Simulation summary

Cs₂SrZn₂S₄ in C2/m, #12 by r²SCAN -> average high-frequency dielectric constant 4.123, n_avg (long-wavelength limit, mean over directions) 2.031
Mg2Zn3Te5 in R3m by r²SCAN -> static dielectric constant ε_0 9.2
SrCuPb in P63/mmc by GGA-PBEsol (remark: without LO-TO splitting) -> top zone-centre optical mode 154 1/cm
Pt₄Ag in I4/m, #87 by r2SCAN+D3(BJ) -> formation energy from the elements 0.02 eV/atom